With GGA-PBEsol, we obtain for a (110) surface slab of intermetallic Hf2RhZn (thickness of about 9 Å, with substitution of the outermost Rh by Ir) an E_vac − E_F of 4.27 eV.
With HISS+SOC, we obtain for the (1 1 0) facet of intermetallic Zr3Au (P4/mmm) (d_slab = 4.5 Å) an E_vac − E_F of 4.04 eV.
With r²SCAN, we obtain for the (1 1 0) facet of intermetallic Co4Zn (I4/m) (d_slab = 7.8 Å) an E_vac − E_F of 4.43 eV.
With r²SCAN, we obtain for the (1 1 0) facet of intermetallic WMn2Ga (P4/mmm) (d_slab = 8.4 Å) (remark: doubtful) an E_vac − E_F of 4.74 eV.
Calculations on the (311) surface of Mg2Si (Fm-3m) (5.7 Å film) with r²SCAN yield an E_vac − E_F of 4.35 eV.
With HISS, we obtain for a two-dimensional (2D) nanosheet of MoVS4 (molybdenum vanadium sulfide) an E_vac − E_F of 6.22 eV.
Calculations on the (1 0 0) facet of TiNbSi4 (titanium niobium silicide) (C2/m) (d_slab = 6.8 Å) with HSE12s yield an E_vac − E_F of 4.30 eV.
With DFT-LDA, we obtain for the (0 0 1) facet of intermetallic Hf2TiNi2 (Immm) (d_slab = 4.2 Å) an E_vac − E_F of 3.61 eV.
Calculations on the (1 0 0) facet of intermetallic MnGa3 (P42/mnm) (d_slab = 6.2 Å) with HSE (remark: doubtful) yield an E_vac − E_F of 4.13 eV.
Calculations on the (1 1 0) facet of intermetallic Pd4In3Al (P4/mmm) (d_slab = 6.6 Å) with GGA-PBEsol yield an E_vac − E_F of 4.61 eV.
Calculations on the (11-20) surface of PdSnSe2 (R-3m) (5.9 Å film) with GGA-PBEsol yield an E_vac − E_F of 4.64 eV.
Calculations on the (11-20) facet of intermetallic LaPd2Ga (R-3m) (d_slab = 4.4 Å) with HSE yield an E_vac − E_F of 3.76 eV.
Calculations on the (001) surface of Hf5Bi4 (I4/m) (7.6 Å film) with GGA-PBEsol yield an E_vac − E_F of 4.19 eV.
Calculations on the (0001) surface of RuCu2Al6 (P-3m1) (10.2 Å film) with optB88-vdW yield an E_vac − E_F of 4.08 eV.
Calculations on the (1 1 0) facet of intermetallic Pt5Au (P4/mmm) (d_slab = 9.9 Å) with GGA-PBEsol yield an E_vac − E_F of 5.74 eV.
With MS-B86bl, we obtain for the (11-20) facet of intermetallic LaNiCuGa (R3m) (d_slab = 4.2 Å) an E_vac − E_F of 3.59 eV.